Calculated properties

Task: estimate the transition-state theory on optB88-vdW//r2SCAN+rVV10 result for the reaction Co(CO)3(NO) → Co(CO)3* + NO* on bare TiN(100) (1.16 nm² cell, gas at 10 Pa) (remark: r2SCAN+rVV10 missed its lab check on sticking probabilities; its electronic state is in doubt; the adsorbed molecule has a nearly broken bond; the saddle may be that of another motion; with estimated vibrations).
Answer: log10 of the rate constant of the reaction from the adsorbed state in s⁻¹ (250 °C) 3.0

Q: What does transition-state theory on optB88-vdW//r2SCAN+rVV10 give for the reaction O-H* + HfCl4 → O-HfCl3* + HCl at a full inhibitor layer of aniline (bound by aniline + NH2* → C6H6N* + NH3; 3.8 per nm²) on aminated monoclinic HfO2(001), with 3.8 bridging NH2 and 3.8 bridging OH per nm² (1.06 nm² cell, gas at 10 Pa) (remark: not checked against measurements; from a constrained structure, not a true saddle; the slab has a lower form; the true top may be higher; with estimated vibrations)?
A: The log10 of the rate constant of the reaction from the adsorbed state in s⁻¹ (250 °C) is -7.5.